Formula & Symmetry & Case & Functional & Remark & Result \\
\hline
regular As-As bond with added 2 H near the interface of Al2O3 on As-terminated In0.5Ga0.5As(001) & - & 1.2 Å into the In$_{0.5}$Ga$_{0.5}$As from its upper (001) interface with Al$_{2}$O$_{3}$, arsenic-terminated (interface 1) & HSE06 & one site in one model; not checked against measurements & binding energy (positive if bound) relative to 2 separate atoms of interstitial H 9.1 Å into the In0.5Ga0.5As (Fermi level at the CBM of In0.5Ga0.5As) 1.99 eV \\
the reaction CH2CHOH* → CH2COH* + H* on Ni(111) & - & - & RPBE//rev-vdW-DF2 & - & E$_{a}$ from the adsorbed reactant 0.60 eV; energy of the activated complex relative to the reactant in the gas phase 0.51 eV \\
SiH2N(CH3)2 adsorbed on Si-terminated tetragonal WSi2(112) & - & - & rev-vdW-DF2 & - & Bader net charge Q$_{ads}$ -0.34 e; adsorbate-induced work function change, one adsorbate per 1.24 nm² -0.52 eV; ω$_{max}$ of the adsorbate (harmonic) 3021 cm^-1 \\
ytterbium-doped HfO$_{2}$ in the polar Pca2_1 phase, Yb on 6.25% of cation sites with compensating V_O on 1.56% of O sites & - & zero stress, single Hf$_{30}$Yb$_{2}$O$_{63}$ SQS, single domain, axis 1 ∥ long axis, axis 3 ∥ P (fluorite reference) & HSE06 & not checked against measurements & C$_{11}$ 364 GPa; C$_{22}$ 405 GPa; C$_{33}$ 404 GPa; C$_{23}$ 131 GPa; C$_{13}$ 107 GPa; C$_{12}$ 142 GPa \\
two-terminal structure with fcc Cu(111) leads joined by a bcc Nb(110) film of 4 atomic layers & - & stack listed bottom to top, 14:10:14 surface unit cells, maximum strain 2.1%, twist between close-packed rows of successive crystals 9° then 9°, leads aligned & r2SCAN & an idealized interface & vertical distance between the facing atomic planes of Nb and the Cu above it 2.34 Å; smallest Nb–Cu nearest-neighbour separation across the upper Nb/Cu interface 2.53 Å \\
amorphous In-Ga-Zn oxide (In:Ga:Zn = 4:1:1) & - & In atom (neighbours O at 2.11, 2.14, 2.17, 2.26, 2.28 and 2.61 Å; nearest metal In at 3.22 Å; 4.19 Å from the defect) at an O vacancy (charge +1; the missing O was bonded to 4 In; nearest metals In at 2.2 Å, In at 2.2 Å, In at 2.3 Å, In at 2.7 Å and In at 3.8 Å) & HSE06 on r²SCAN geometries & a learned potential made the glass; it may ionize in a larger cell; this form is never the stable one in HSE06 & s-like net spin within the atom's PAW radius 0.007 electrons; p-orbital spin population in the atom's PAW sphere 0.001 electrons; atomic d spin population ρ$_{d}$ within the PAW radius 0.001 electrons \\
C interstitial within a freestanding 2H-MoSe$_{2}$ monolayer & - & - & HSE06 & the defect holds the carrier little better than the perfect sheet does; the same atoms are lower as another defect; such values missed their lab check & (0/1−) acceptor level above the valence band 2.18 eV; (0/1−) acceptor level below the conduction band -0.21 eV; ε(0/-1) vs. vacuum -3.54 eV \\
gas-phase reaction CH3C(CH2)OH → CH3CCH + H2O & - & - & transition-state theory on PBE0-D3(BJ) with Lindemann falloff & the same calculation in ωB97M-V missed its lab check on main-group rates & log10 of the first-order rate constant in s⁻¹ at 300 °C under 100 Pa of N$_{2}$ -16.4 \\
H interstitial in amorphous In-Ga-Zn-O (In:Ga:Zn = 1:1:2) & - & sample average & DD-PBE0 + transition-state theory with r²SCAN prefactors & a learned potential made the glass; the activation energy is too high, to judge by measurements & log₁₀(D / cm² s⁻¹) at 100 °C for E$_{F}$ = E$_{CBM}$, including trapping at q = -1 -19.0; log₁₀(D / cm² s⁻¹) at 200 °C for E$_{F}$ = E$_{CBM}$, including trapping at q = -1 -15.2; log₁₀(D / cm² s⁻¹) at 300 °C for E$_{F}$ = E$_{CBM}$, including trapping at q = -1 -12.8; log₁₀(D / cm² s⁻¹) at 400 °C for E$_{F}$ = E$_{CBM}$, including trapping at q = -1 -11.1 \\
interstitial O in amorphous In-Zn-O with an In/Zn atomic ratio of 1/2 & - & mean across sites, E$_{F}$ at CBM, reservoir ½O$_{2}$ & HSE06 (relaxed in HSE06) & a learned potential made the glass; not checked against measurements, and a related check on crystals missed & E$_{form}$, charge state 0 0.75 eV; E$_{form}$, charge state -1 0.51 eV; E$_{form}$, charge state -2 -0.60 eV \\
cubic indium phosphide (InP) & F-43m, #216 & stretched along [100], otherwise unconstrained & r2SCAN & this method missed its lab check & ideal strength in tension (first peak of the true stress vs. strain curve) 20.6 GPa; ideal strength normalized by Young's modulus 0.342 \\
quartz (SiO$_{2}$) & P3$_{2}$21, #154 & Cr$_{\mathrm{i}}$ defect & HSE06 & a lower state may be missing; this method missed its lab check & minimum stable charge q$_{min}$ -2 e \\
low-density a-InGaZnO$_{4}$ (ρ = 5.53 g/cm³) & - & In atom (bonded to 5 O; to 6 O without the defect; 2.56 Å from the defect) at an O vacancy holding one H (charge +1; as H on metal; the missing O was bonded to 3 In and 1 Ga; nearest metals Ga at 1.9 Å, In at 2.5 Å, In at 2.5 Å, In at 2.6 Å and Ga at 3.3 Å) & HSE06 on r²SCAN geometries & such values missed their lab check, which had only other elements; a learned potential made the glass & ¹¹⁵In nuclear quadrupole coupling constant (C_Q) 151 MHz \\
gas-phase dissociative ionization e⁻ + Mo(EtCp)(CO)2 → Mo(EtCp)(CO) + CO⁺ + 2 e⁻ & - & - & B2GP-PLYP-D3(BJ)//ωB97X-D3(BJ) & not checked against measurements; spin-contaminated & 0 K thermochemical limit for the reaction 16.23 eV \\
gaseous RhCp(PF3)⁺ & - & doublet, cation of: (cyclopentadienyl)(trifluorophosphine)rhodium & ωB97X-D3(BJ) & - & q$_{Hirshfeld}$(Rh) 0.41 e; sum of Hirshfeld atomic charges over the C5H5 ligand 0.37 e; sum of Hirshfeld atomic charges over the PF₃ ligand 0.21 e; Hirshfeld spin population on the Rh atom 0.67; Hirshfeld spin population on the Cp ligand 0.28; Hirshfeld spin population on the trifluorophosphine ligand 0.05 \\
gaseous Zr(SH)3 & - & name: tris(sulfanyl)zirconium & binary-encounter-Bethe (BEB) theory on Hartree-Fock orbitals with an ωB97M-V threshold & not checked against measurements; Hartree-Fock's electronic state may differ from DFT's & electron-impact ionisation rate coefficient for Maxwellian electrons at kT = 2 eV 8.1e-16 m³/s; electron-impact ionisation rate coefficient for Maxwellian electrons at kT = 3 eV 5.4e-15 m³/s; electron-impact ionisation rate coefficient for Maxwellian electrons at kT = 5 eV 3e-14 m³/s; electron-impact ionisation rate coefficient for Maxwellian electrons at kT = 10 eV 1.4e-13 m³/s \\
diffusion of the Ru self-interstitial along the Σ7 (321)[-111] symmetric tilt grain boundary in CsCl-type RuAl & - & - & PBEsol & not checked against measurements & segregation energy of the defect from the RuAl lattice interior (negative = trapped at the boundary) -3.64 eV \\
5-atom Ag nucleus on a Ru(0001) substrate & - & most stable structure located, not reacted with the substrate & PBEsol & the same calculation in r2SCAN+rVV10 missed its lab check & energy gain per atom on clustering of isolated adatoms (positive if clustering is favourable) 0.17 eV; energy required to detach a single atom from the cluster onto the bare surface as an isolated adatom 0.28 eV; formation energy per atom relative to the bulk metal -0.04 eV; E$_{bind}$ per atom, free-atom reference (positive = stable) 3.13 eV; E_3 + E_2 − E$_{N}$ (adsorbed clusters, N the total number of atoms) 0.38 eV \\
a-Si$_{3}$N$_{4}$ with an areal density of 4.3 per nm² for NH$_{2}$ and 4.3 per nm² for NH & - & reaction N-H* + Ru(EtCp)2 → N-Ru(EtCp)* + EtCpH (Ru(EtCp)2 = bis(ethylcyclopentadienyl)ruthenium) at a full inhibitor layer of acetylacetone (enol) (bound by Hacac + NH2* → C5H7O2* + NH3; 3.4 per nm²), less one molecule per cell,, 1.16 nm² of surface per supercell & HSE06-D3(BJ)//r²SCAN+rVV10 & not checked against measurements; its edge-sharing tetrahedra may be unusually reactive; one patch of a glass that a learned potential made; the slab has a lower form & E$_{TS}$ relative to the separated reactants 2.86 eV; energy barrier with respect to the adsorbed state 3.71 eV; inhibitor-induced shift in transition-state energy (inhibited minus uninhibited surface, each at its best site) 1.19 eV; energy of the adsorbed products relative to the separated reactants 2.22 eV; reaction energy to the fully separated products, referenced to the separated reactants 2.61 eV \\
cubic Mo & Im-3m, #229 & atomic nitrogen adsorbed on the (110) surface, surface: vicinal (5 4 -1) (no reconstruction), step-edge direction: [1-11], terrace width: 11.5 Å, coverage: 1 N per 8.1 Å of step, adsorption site: step, coordination: 1 Mo (step edge) + 2 Mo (terrace) & PBEsol & not checked against measurements; on a coarse k-mesh; may be a saddle & relative energy (lowest-energy step site set to zero) 0.16 eV \\
NiAl & Pm-3m & step along [010] on the Al-ended (100) surface, unreconstructed, one layer high, from the vicinal (201) surface with terraces 5.7 Å wide, second lowest-energy edge termination in PBEsol at midway chemical potentials, whose least coordinated atom is Al with 6 neighbours, with 0.5 more Al atoms per period than the crystal and its terraces would have & RPBE on rescaled PBEsol geometries & the same calculation in r2SCAN+rVV10 missed its lab check; the unreconstructed terrace may be unstable against steps & E$_{step}$ per period (μ halfway between the pure-element limits) 623 meV; formation energy per unit length of step edge (chemical potentials centered between the pure-element bounds) 213.5 meV/Å; formation energy per step period at the chemical potential of elemental nickel 945 meV; formation energy per step period at the chemical potential of elemental aluminum 301 meV \\
displacement of 2 H$_{2}$O from [Co(H$_{2}$O)$_{6}$]²⁺(aq) by C$_{2}$H$_{6}$O$_{7}$P$_{2}$²⁻(aq) to form [Co(C$_{2}$H$_{6}$O$_{7}$P$_{2}$)(H$_{2}$O)$_{4}$](aq) & - & ligand, in any protonation state: 1-hydroxyethane-1,1-diphosphonate & ωB97M-V/C-PCM//B3LYP-D4 with no outer waters & the same calculation in ωB97M-V/SMD missed its lab check & log₁₀ K$_{bind}$ (25 °C) 21.5 \\
monoclinic ordered Hf$_{0.5}$Zr$_{0.5}$O$_{2}$ & Pc, #7 & W$_{\mathrm{Hf}}$ defect, total spin moment of 2 μB in the -2 charge state and 1 μB in the -3 charge state & HISS & one charge is never the lowest (negative U); such values missed their lab check & vertical photoionisation energy for electron release from charge state -3 2.05 eV \\
an isolated pair of neutral Ti and Tc atoms & - & lowest electronic state found, positive if the Tc end is positive & scalar-relativistic r²SCAN & - & dipole moment function μ(R) at R = 0.6 Å -2.54 D; dipole moment function μ(R) at R = 0.7 Å -1.39 D; dipole moment function μ(R) at R = 0.8 Å -0.80 D; dipole moment function μ(R) at R = 0.9 Å -1.31 D; dipole moment function μ(R) at R = 1 Å -2.20 D; dipole moment function μ(R) at R = 1.1 Å -2.87 D \\